Relaxed structures from a DFT study of interstitial Be at the B core of the 30° Shockley partial in BAs (F-43m)

They can include metastable forms and reference structures, such as a clean host or a free molecule. Learned potentials proposed many of the starting structures, and made any amorphous part.

The defect in the dipole's cell (As288B288Be), relaxed in r2SCAN:
577
Lattice="18.0959 -16.6167 0.8433 17.1672 16.6167 -0.6945 0 0 13.5337" pbc="T T T"
As 10.555 7.941 -0.267
B 12.528 8.63 -0.168
B 24.258 8.652 -0.212
B 14.575 3.102 -0.056
B 20.43 3.12 -0.055
As 14.525 5.175 -0.113
As 20.39 5.188 -0.095
B 16.479 5.867 -0.092
B 22.326 5.893 -0.145
As 16.464 7.939 -0.104
As 22.316 7.955 -0.148
B 18.418 8.631 -0.1
As 12.548 10.712 -0.148
As 18.429 10.702 -0.077
B 14.522 11.395 -0.085
B 20.382 11.393 -0.096
As 18.501 2.416 -0.022
As 14.573 13.469 -0.018
As 20.418 13.466 -0.043
B 16.544 14.167 0.009
As 16.67 -0.352 0.091
B 12.781 0.325 0.08
B 18.597 0.344 0.067
B 10.935 -2.458 0.249
B 22.654 -2.411 0.221
As 10.868 -0.379 0.15
As 24.711 -5.863 0.379
B 9.052 -5.264 0.393
As 9.035 -3.223 0.388
As 26.693 -3.033 0.417
As 7.095 -5.915 0.5
B 26.684 -5.146 0.472
B 5.198 -2.463 0.607
As 5.287 -0.368 0.737
B 28.711 -2.399 0.77
B 3.368 0.34 0.806
As 34.764 -0.355 0.974
B 32.852 0.355 1.018
As 3.558 2.422 1.001
As 28.912 -0.324 1.13
B 5.568 3.088 1.08
As 5.602 5.172 1.154
B 29.155 3.197 1.293
As 29.148 5.248 1.321
B 7.586 5.843 1.318
As 27.218 2.55 1.418
B 25.247 5.92 1.437
B 9.567 8.65 1.391
As 9.644 2.347 1.5
B 23.325 3.158 1.543
As 11.563 5.161 1.496
As 23.309 5.223 1.534
As 13.517 7.94 1.54
As 25.241 7.976 1.452
As 21.41 2.429 1.637
B 11.602 3.082 1.566
As 17.466 5.177 1.61
B 13.527 5.862 1.558
B 19.411 5.873 1.598
As 19.395 7.941 1.588
B 15.481 8.63 1.583
B 21.34 8.633 1.557
As 15.497 10.705 1.608
As 21.346 10.697 1.577
B 17.459 11.396 1.625
As 8.041 -0.542 1.728
As 25.386 -0.356 1.685
B 21.532 0.358 1.721
As 15.572 2.41 1.662
B 17.514 3.107 1.659
As 17.505 13.47 1.686
B 19.463 14.166 1.676
B 17.755 -13.473 1.845
As 13.749 -0.359 1.8
As 19.598 -0.349 1.763
B 9.864 0.297 1.816
B 15.679 0.339 1.767
As 15.798 -14.172 1.852
As 17.802 -11.401 1.906
B 19.765 -10.713 1.925
As 19.782 -8.639 1.95
B 15.871 -7.942 1.946
As 15.852 -5.874 1.935
B 17.8 -5.184 1.923
As 11.906 -3.133 1.946
As 17.751 -3.114 1.874
B 13.836 -2.431 1.883
B 19.698 -2.42 1.87
B 13.925 -10.692 1.957
As 13.924 -8.629 1.976
B 21.747 -7.955 1.993
As 21.738 -5.877 1.974
B 11.947 -5.202 1.986
B 23.702 -5.186 2.037
As 23.661 -3.108 1.966
B 25.628 -2.406 2.037
B 27.231 0.507 1.982
As 25.697 -8.673 2.138
B 10.026 -7.967 2.072
As 10.013 -5.914 2.078
B 8.07 -2.528 2.094
As 27.68 -5.868 2.209
B 6.122 -5.236 2.218
As 6.141 -3.181 2.257
B 29.665 -5.206 2.376
As 29.712 -3.128 2.451
B 31.712 -2.445 2.527
As 2.396 -0.357 2.491
B 0.471 0.347 2.542
B 6.343 0.305 2.459
As 31.911 -0.358 2.696
B 30.036 0.358 2.776
As 6.557 2.37 2.776
As 30.098 2.455 2.928
B 28.177 5.931 3.035
Be 26.064 1.372 3.092
B 8.577 3.021 3.093
B 26.207 3.303 3.147
As 8.579 5.126 3.057
As 26.209 5.313 3.131
As 10.555 7.942 3.119
B 10.553 5.845 3.152
B 22.333 5.887 3.246
As 22.319 7.952 3.237
B 12.527 8.631 3.217
B 24.265 8.64 3.173
As 12.546 10.716 3.24
As 12.618 2.393 3.306
As 24.209 2.548 3.286
B 14.569 3.1 3.329
B 20.44 3.117 3.336
As 14.522 5.172 3.271
As 20.394 5.186 3.29
B 16.477 5.866 3.292
As 16.463 7.938 3.279
B 18.418 8.631 3.284
As 18.43 10.703 3.306
B 14.521 11.397 3.303
B 20.383 11.394 3.287
As 20.422 13.467 3.34
B 18.61 0.344 3.446
B 24.369 0.36 3.395
As 18.506 2.416 3.363
As 14.57 13.472 3.374
B 16.543 14.168 3.396
As 18.71 -14.179 3.521
B 20.688 -13.485 3.545
As 10.816 -0.379 3.535
As 16.674 -0.351 3.469
As 22.472 -0.336 3.453
B 12.747 0.322 3.478
B 14.862 -13.459 3.574
As 14.889 -11.391 3.628
As 20.739 -11.412 3.614
B 16.839 -10.704 3.609
As 16.847 -8.634 3.632
B 18.803 -7.946 3.637
As 18.787 -5.874 3.624
B 14.869 -5.187 3.626
B 20.744 -5.186 3.646
As 14.821 -3.118 3.58
As 20.694 -3.112 3.589
B 10.919 -2.451 3.638
B 16.76 -2.423 3.553
B 22.649 -2.411 3.612
B 22.717 -10.734 3.677
As 22.736 -8.65 3.699
As 11.001 -8.633 3.745
B 12.947 -7.944 3.68
As 12.926 -5.88 3.67
B 24.71 -7.964 3.797
As 24.713 -5.867 3.764
B 9.039 -5.23 3.791
As 9.006 -3.171 3.785
As 26.709 -3.052 3.811
As 7.095 -5.918 3.884
B 26.69 -5.157 3.855
B 5.202 -2.461 3.993
B 28.738 -2.41 4.136
As 5.317 -0.375 4.12
B 3.395 0.338 4.187
B 27.255 0.528 4.193
As 34.757 -0.356 4.378
As 29.022 -0.338 4.418
B 32.834 0.352 4.431
As 3.561 2.422 4.381
B 5.563 3.098 4.458
As 5.6 5.177 4.537
B 29.162 3.204 4.641
As 29.153 5.251 4.697
B 7.585 5.844 4.702
As 27.239 2.551 4.792
B 9.566 8.651 4.777
As 9.623 2.341 4.88
B 11.59 3.075 4.95
As 11.558 5.156 4.88
As 23.306 5.225 4.943
B 13.523 5.858 4.942
B 25.245 5.922 4.863
As 13.516 7.936 4.924
As 25.24 7.977 4.854
B 21.339 8.631 4.942
As 15.572 2.409 5.043
As 21.406 2.427 5.047
B 17.514 3.106 5.042
B 23.319 3.159 5.028
As 17.465 5.177 4.993
B 19.41 5.872 4.983
As 19.393 7.939 4.971
B 15.48 8.627 4.966
As 15.498 10.701 4.991
As 21.343 10.694 4.962
B 17.46 11.394 5.008
As 25.514 -0.316 5.074
B 15.681 0.338 5.146
B 21.518 0.356 5.14
As 17.507 13.467 5.068
B 19.464 14.165 5.057
As 15.795 -14.173 5.246
B 17.755 -13.474 5.232
As 13.751 -0.36 5.176
As 19.591 -0.349 5.16
B 9.79 0.292 5.2
As 17.802 -11.402 5.291
B 13.928 -10.689 5.336
B 19.766 -10.714 5.308
As 19.783 -8.639 5.333
B 15.872 -7.941 5.328
As 15.852 -5.874 5.317
B 17.8 -5.184 5.306
As 11.903 -3.131 5.326
As 17.75 -3.114 5.257
As 23.674 -3.094 5.349
B 13.835 -2.431 5.266
B 19.695 -2.421 5.257
As 13.925 -8.628 5.358
B 21.749 -7.953 5.375
As 21.741 -5.873 5.357
B 11.946 -5.201 5.37
B 23.708 -5.178 5.418
B 25.647 -2.384 5.401
As 25.696 -8.673 5.524
B 10.025 -7.967 5.459
As 10.012 -5.913 5.459
B 8.051 -2.525 5.524
As 27.677 -5.865 5.599
B 6.118 -5.24 5.602
As 6.131 -3.187 5.646
B 29.658 -5.197 5.766
B 6.262 0.321 5.839
As 29.698 -3.113 5.851
B 31.693 -2.437 5.917
As 8.074 -0.536 5.917
As 2.407 -0.358 5.867
B 0.492 0.348 5.92
As 31.816 -0.345 6.111
B 29.87 0.385 6.205
As 6.534 2.378 6.159
As 30.043 2.467 6.324
As 8.574 5.123 6.442
B 28.179 5.913 6.419
B 8.567 3.015 6.478
B 26.245 3.146 6.549
As 26.239 5.223 6.519
B 10.55 5.842 6.535
As 10.554 7.939 6.502
B 22.326 5.893 6.64
As 22.315 7.953 6.623
B 12.527 8.629 6.599
B 24.257 8.651 6.558
As 12.547 10.712 6.621
As 12.62 2.391 6.687
As 18.501 2.415 6.748
As 24.337 2.447 6.674
B 14.57 3.1 6.711
B 20.431 3.119 6.729
As 14.522 5.172 6.654
As 20.39 5.187 6.677
B 16.477 5.866 6.676
As 16.463 7.938 6.663
B 18.417 8.629 6.668
As 18.427 10.701 6.691
B 14.522 11.395 6.682
B 20.379 11.391 6.672
As 20.413 13.464 6.727
As 16.672 -0.353 6.849
As 22.546 -0.341 6.826
B 18.599 0.343 6.831
B 24.488 0.388 6.768
As 14.573 13.47 6.75
B 16.544 14.167 6.773
As 18.716 -14.178 6.904
B 20.69 -13.483 6.926
B 16.76 -2.424 6.935
As 10.843 -0.378 6.922
B 12.772 0.321 6.862
B 14.835 -13.465 6.959
As 14.878 -11.394 7.013
As 20.74 -11.41 6.997
B 16.833 -10.707 6.992
As 16.845 -8.635 7.015
B 18.801 -7.947 7.02
As 18.787 -5.875 7.006
B 14.87 -5.189 7.008
B 20.744 -5.186 7.028
As 14.823 -3.12 6.96
As 20.699 -3.112 6.97
B 10.923 -2.457 7.025
B 22.653 -2.411 6.994
B 22.716 -10.73 7.06
As 11.004 -8.65 7.125
As 22.735 -8.647 7.083
B 12.947 -7.95 7.062
As 12.928 -5.885 7.051
As 24.711 -5.863 7.149
B 24.708 -7.96 7.18
B 9.048 -5.263 7.184
B 26.683 -5.143 7.241
As 9.02 -3.22 7.176
As 26.692 -3.031 7.202
As 7.092 -5.918 7.268
B 5.192 -2.465 7.378
B 28.709 -2.378 7.541
As 5.265 -0.367 7.506
B 3.36 0.342 7.589
As 34.765 -0.355 7.736
B 32.854 0.354 7.786
As 3.551 2.427 7.771
B 5.554 3.106 7.844
As 28.854 -0.298 7.92
As 5.596 5.182 7.923
B 29.115 3.191 8.063
As 29.144 5.239 8.091
B 7.582 5.846 8.085
B 25.244 5.926 8.217
As 25.24 7.972 8.218
B 9.566 8.653 8.158
As 9.627 2.34 8.267
As 27.183 2.528 8.266
B 11.596 3.072 8.333
As 11.558 5.155 8.263
As 23.315 5.206 8.312
B 13.523 5.858 8.325
As 13.514 7.938 8.307
B 15.479 8.628 8.35
B 21.337 8.629 8.328
As 21.34 10.69 8.347
As 15.575 2.41 8.426
As 21.424 2.425 8.416
B 17.515 3.107 8.427
B 23.345 3.14 8.361
As 17.465 5.177 8.377
B 19.41 5.871 8.368
As 19.392 7.938 8.355
As 15.494 10.703 8.375
B 17.456 11.394 8.392
B 19.453 14.165 8.443
As 19.596 -0.35 8.528
As 25.397 -0.297 8.529
B 15.693 0.338 8.529
B 21.524 0.353 8.499
As 17.498 13.468 8.453
As 15.796 -14.172 8.621
B 17.753 -13.472 8.61
As 17.752 -3.115 8.639
B 13.844 -2.435 8.648
B 19.696 -2.422 8.637
As 13.771 -0.362 8.556
B 9.832 0.29 8.618
As 17.802 -11.401 8.673
B 13.919 -10.694 8.724
B 19.765 -10.713 8.69
As 13.923 -8.632 8.742
As 19.781 -8.639 8.716
B 15.87 -7.943 8.711
As 15.853 -5.876 8.7
As 21.738 -5.876 8.742
B 17.8 -5.185 8.689
As 11.915 -3.14 8.706
As 23.664 -3.098 8.735
B 10.031 -7.986 8.837
B 21.746 -7.954 8.759
As 10.025 -5.944 8.839
B 11.952 -5.21 8.752
B 23.7 -5.178 8.804
B 25.616 -2.362 8.793
As 25.695 -8.671 8.907
B 8.058 -2.576 8.913
B 27.165 0.572 8.936
As 27.679 -5.864 8.977
B 6.115 -5.25 8.988
As 6.121 -3.198 9.033
B 29.664 -5.199 9.143
As 29.708 -3.118 9.217
As 8.058 -0.566 9.213
B 6.241 0.322 9.217
B 31.709 -2.442 9.292
As 2.372 -0.357 9.26
B 0.456 0.349 9.308
As 31.902 -0.356 9.46
B 30.028 0.351 9.538
As 6.534 2.383 9.542
As 30.085 2.454 9.692
As 8.575 5.127 9.825
B 28.17 5.928 9.802
B 8.573 3.02 9.861
B 26.201 3.298 9.907
As 26.207 5.301 9.9
B 10.552 5.844 9.918
As 10.553 7.942 9.885
B 24.263 8.631 9.94
As 24.321 2.463 10.047
As 14.524 5.174 10.037
B 22.334 5.883 10.013
As 16.463 7.938 10.046
As 22.318 7.944 10.004
B 12.526 8.632 9.984
As 12.545 10.717 10.005
As 12.629 2.395 10.069
As 18.508 2.415 10.129
B 14.576 3.102 10.094
B 20.441 3.114 10.103
As 20.396 5.183 10.057
B 16.478 5.867 10.059
B 18.416 8.63 10.05
As 18.426 10.701 10.073
B 14.519 11.397 10.069
B 20.377 11.391 10.055
As 14.567 13.472 10.138
As 20.407 13.462 10.109
As 16.681 -0.352 10.234
As 22.471 -0.338 10.224
B 12.803 0.326 10.235
B 18.612 0.344 10.213
B 24.352 0.373 10.156
B 16.538 14.167 10.164
As 18.704 -14.177 10.289
B 14.851 -13.46 10.339
B 20.681 -13.48 10.314
As 14.828 -3.12 10.344
B 16.765 -2.424 10.319
As 10.9 -0.384 10.304
As 14.885 -11.393 10.394
As 20.736 -11.408 10.382
B 16.835 -10.705 10.375
B 22.714 -10.73 10.447
As 16.846 -8.635 10.399
B 12.949 -7.946 10.446
B 18.8 -7.947 10.403
As 12.933 -5.885 10.436
As 18.785 -5.876 10.391
B 14.873 -5.189 10.392
B 20.74 -5.187 10.413
As 20.692 -3.116 10.356
B 10.94 -2.47 10.404
B 22.638 -2.408 10.378
As 11.008 -8.645 10.511
As 22.734 -8.647 10.468
As 24.713 -5.862 10.53
As 9.047 -3.272 10.546
B 24.708 -7.959 10.564
B 9.059 -5.3 10.553
B 26.687 -5.145 10.62
As 26.703 -3.038 10.567
As 7.096 -5.933 10.65
B 5.182 -2.466 10.758
B 27.229 0.567 10.763
B 28.735 -2.396 10.901
As 5.234 -0.364 10.884
B 3.34 0.348 10.966
As 34.747 -0.355 11.145
As 28.985 -0.321 11.173
B 32.828 0.353 11.191
As 3.549 2.43 11.154
B 5.559 3.099 11.233
As 5.598 5.179 11.307
B 29.135 3.201 11.408
As 27.217 2.518 11.472
As 29.15 5.244 11.46
B 7.584 5.845 11.47
B 9.566 8.653 11.543
As 9.647 2.351 11.648
As 11.564 5.161 11.645
B 25.244 5.927 11.619
As 25.24 7.973 11.623
B 11.608 3.082 11.714
B 23.341 3.141 11.734
As 23.313 5.207 11.699
B 13.527 5.861 11.708
B 19.411 5.872 11.747
As 13.517 7.938 11.69
As 19.394 7.94 11.737
B 15.481 8.628 11.733
B 21.339 8.631 11.706
As 21.343 10.693 11.727
As 25.522 -0.283 11.766
As 15.576 2.411 11.81
As 21.42 2.426 11.802
B 17.516 3.107 11.807
As 17.466 5.178 11.759
As 15.497 10.701 11.757
B 17.458 11.393 11.776
As 17.502 13.466 11.836
B 19.457 14.164 11.827
As 13.774 -0.361 11.944
As 19.585 -0.35 11.929
B 15.696 0.339 11.913
B 21.505 0.353 11.897
As 15.79 -14.172 12.008
B 17.75 -13.473 12
As 17.75 -3.115 12.026
B 13.847 -2.435 12.031
B 19.694 -2.421 12.023
As 8.074 -0.57 11.964
B 9.897 0.302 11.97
As 17.8 -11.401 12.058
B 13.923 -10.69 12.103
B 19.764 -10.712 12.076
As 13.925 -8.63 12.125
As 19.782 -8.638 12.1
B 21.748 -7.951 12.144
B 15.871 -7.942 12.096
As 15.853 -5.875 12.085
As 21.741 -5.872 12.124
B 11.954 -5.21 12.136
B 17.799 -5.185 12.074
As 11.92 -3.142 12.094
As 23.678 -3.087 12.109
B 10.031 -7.985 12.225
As 10.026 -5.943 12.228
B 23.707 -5.172 12.184
B 8.077 -2.579 12.242
B 25.641 -2.348 12.15
As 25.695 -8.672 12.29
As 27.676 -5.863 12.36
B 6.119 -5.244 12.365
As 6.131 -3.189 12.406
B 29.658 -5.196 12.531
As 29.698 -3.112 12.605
As 2.384 -0.358 12.644
B 6.309 0.304 12.573
B 31.692 -2.437 12.683
B 0.476 0.349 12.69
As 31.815 -0.345 12.871
B 29.873 0.389 12.939
As 6.557 2.369 12.922
As 30.045 2.468 13.07
B 8.584 3.016 13.246
B 26.249 3.138 13.246
As 8.579 5.125 13.207
B 28.18 5.913 13.182
As 26.241 5.219 13.269
B 10.555 5.844 13.301
As 24.338 2.448 13.41
B 24.487 0.389 13.472
As 12.627 2.397 13.454
As 22.542 -0.34 13.576
As 18.712 -14.177 13.672
B 14.836 -13.466 13.726
B 20.686 -13.48 13.699
As 14.823 -3.12 13.732
As 20.699 -3.112 13.737
B 16.76 -2.424 13.704
As 14.878 -11.394 13.778
As 20.738 -11.408 13.766
B 16.833 -10.707 13.76
B 22.716 -10.732 13.831
As 16.845 -8.635 13.783
B 12.947 -7.95 13.83
B 18.801 -7.947 13.788
As 12.929 -5.886 13.823
As 18.787 -5.874 13.774
B 14.87 -5.189 13.777
B 20.744 -5.185 13.795
As 11.004 -8.65 13.898
As 22.735 -8.648 13.851
B 24.709 -7.96 13.947
